DFT results

Formula, Space group, System, Method, Remark, Result
orthorhombic Sb2Se3, -, "In substitutional on Sb (InSb), 4c position, (x, y, z) = (0.36, 0.25, 0.96), growth chemical potentials minimizing the defect's E_form", r2SCAN+rVV10 with HSE06 band edges, further charges may be stable, formation energy with Fermi level at valence band top (charge 0) 0.49 eV; formation energy with Fermi level at valence band top (charge -1) 1.91 eV; formation energy with Fermi level at valence band top (charge -2) 2.82 eV
BaCuTaS4(111) surface, P21/m, "outermost layer CuS, subsurface S and S, from the bulk band edges", DFT-HSE06, -, ionization energy 5.9 eV
Ba2WO3F4, Cc, "F vacancy (VF), crystallographic site 4a located at 0.32, 0.46, 0.06", r2SCAN with HSE06 band edges, further charges may be stable, unpaired electrons (charge +1) 0.00; unpaired electrons (charge 0) 1
Ti3BrCl7, P1, -, r2SCAN+U+rVV10, -, energy above hull 7 meV/atom; density 2.98 g/cm³